Zr4YN6 [Cmcm, No. 63], dilute limit of Re doping by DFT (r2SCAN) -> solution enthalpy ΔH_sol of rhenium 1.46 eV, enthalpy of solution of Re at saturation 1.46 eV, Re-induced volume change per dopant atom -6.7 Å^3